monoclinic hafnia, (N_O–Sn_Hf) defect complex, charge 0, spin 1/2, on the O site with 3 Hf at a mean 2.08 Å, about C1 symmetry, nucleus: O with 4 Hf at 2.13 to 2.25 Å, 2.98 Å from the atom with the most spin
functional: hybrid DFT (HSE06)
remark: this charge is never the stable one
spin-up minus spin-down p occupation in the atom's PAW sphere: 0.010 electrons

a-GaZnO (Ga:Zn = 1:5), O atom (bonded to 1 Ga and 2 Zn; to 1 Ga and 3 Zn without the defect; 2.52 Å from the defect) at an O vacancy holding two H (charge 0; as two H on metals; the missing O was bonded to 1 Ga and 3 Zn; nearest metals Zn at 1.6 Å, Ga at 2.0 Å, Zn at 2.2 Å, Zn at 2.3 Å and Ga at 3.3 Å)
functional: LAK on r2SCAN geometries
remark: such values missed their lab check; a learned potential made the glass
¹⁷O C_Q: 4.60 MHz

single Cl-for-O substitution in amorphous-phase InGaZnO₄, EF = E_CBM, μ referenced to ½Cl₂ and ½O₂
functional: HSE06 (relaxed in HSE06)
remark: a learned potential made the glass; not checked against measurements
formation energy spread (1σ) over sites at charge +1: 0.67 eV

otherwise H-covered Ge(001) with a (2×1) reconstruction, reaction GeH3Cl(g) → GeH3* + Cl* (dissociative adsorption) at the two atoms of one dimer (bare Ge and bare Ge), 2.56 nm² surface cell
functional: transition-state theory on HSE06-D3(BJ)//r2SCAN+rVV10
remark: r2SCAN+rVV10 missed its lab check on barriers
log10 r (r in s⁻¹ per free site), from the gas phase at 1 Torr and 300 °C: 3.4
log10 r (r in s⁻¹ per free site), from the gas phase at 1 Torr and 400 °C: 3.1
log10 r (r in s⁻¹ per free site), from the gas phase at 1 Torr and 500 °C: 3.0
log10 of the rate constant in s⁻¹ from the adsorbed state at 300 °C: 8.1
log10 of the rate constant in s⁻¹ from the adsorbed state at 400 °C: 8.7
log10 of the rate constant in s⁻¹ from the adsorbed state at 500 °C: 9.2

gaseous CClBr2I, name: dibromochloroiodomethane
functional: G0W0@ωB97X-D3(BJ)//ωB97X-D3(BJ)
IE of occupied level 7, numbered from the top with degenerate levels merged: 15.4 eV
IE of occupied level 8, numbered from the top with degenerate levels merged: 15.7 eV
IE of occupied level 9, numbered from the top with degenerate levels merged: 19.4 eV

α-cristobalite SiO₂(101) slab bearing 4.9 single silanols (≡Si-OH) per square nanometer of surface, band of the Mo-O stretch of OH bonded to Mo (one mode per cell) at the reacting site before the step O-MoCl3(OH)* + H2O → O-MoCl2(OH)2* + HCl (earlier: MoCl5 binds at O-H and loses Cl as HCl, then H2O replaces the grafted group's Cl with OH, releasing HCl), cell area 1.6 nm²
functional: r2SCAN+rVV10
average interatomic distance in the bonds that stretch: 1.857 Å
Cartesian harmonic force constant k coupling the two atoms along their bond: 21.1 eV/Å²

scandium (Sc) in P6₃/mmc, (10-10) facet, 17.3 Å thick slab, relaxed (1×1) surface cell, cleaved between planes 1.92 Å apart, topmost Sc atom
functional: DFT (r2SCAN)
remark: a lower, probably false magnetic state was set aside
vertical shift from the bulk lattice site (positive towards the vacuum): -0.09 Å
lateral displacement relative to the bulk-terminated position: 0.00 Å
closest Sc–Sc separation: 3.202 Å

clean Mo(110) surface, C atom (in C14H20HfO; bonded to H, 2 C and Hf; one of 3 alike) of reacted Hf(MeCp)2Me(OMe) (rearranged), areal coverage of 0.65 per square nanometer
functional: RPBE ΔSCF on r2SCAN+rVV10 geometries
remark: its lab check passed, but had no case like this; other products may be lower
EB(C 1s) (EF = 0, calibrated to one experimental line): 284.56 eV

zinc-blende gallium arsenide, (Ga_As–Zn_Ga) defect complex, lowest formation energy configuration for each q
functional: DFT (r2SCAN)
lowest principal elastic dipole moment at charge -1 and EF = Ev (positive sign: defect expands the lattice): -3.9 eV
second-largest principal value of the elastic dipole tensor Pij at q = -1 with the Fermi level at the valence band edge (positive sign for expansion): 5.7 eV
largest elastic dipole eigenvalue at charge -1, Fermi energy at the valence-band maximum (positive if the lattice expands): 5.7 eV

scandium monosilicide (ScSi) in Cmcm, antisite mixing between the sublattices, long-range atomic order 0.75, ordered limit 1, random limit 0
functional: DFT (PBEsol)
remark: the lattice partly rebuilt itself on relaxing; a cell changed shape, which a film might not allow; not fully relaxed
DOS at EF: 0.65 states/(eV atom)
per-atom energy increase over the pristine crystal: 0.284 eV atom⁻¹

surface step SiH₄* → SiH₃* + H* on the Ni termination of δ-Ni₂Si(100) (cell axes b < a < c) covered beforehand with 5.7 CO per nm², surface cell area 1.05 nm²
functional: rev-vdW-DF2
remark: not checked against measurements; the layer rearranges into a higher form than its reference, and a lower one may exist; it may split as it lands
ΔEr (each adsorbed species calculated separately): 0.04 eV

amorphous multicomponent oxide with In, Ga and Zn cations in a mole ratio of 1:1:2, O atom (bonded to 1 Ga and 2 Zn at 1.80 to 1.92 Å), non-defective cell, melt-quench realization 8
functional: LAK on r2SCAN geometries
remark: such values missed their lab check; a learned potential made the glass
¹⁷O C_Q: 4.34 MHz